## Pd8AgGa2 (C2/m), (110) surface, 11.4 Å film
DFT-LDA results
density of states N(E) averaged over approximately E<sub>F</sub> ± 0.2 eV: 0.508 states/eV per atom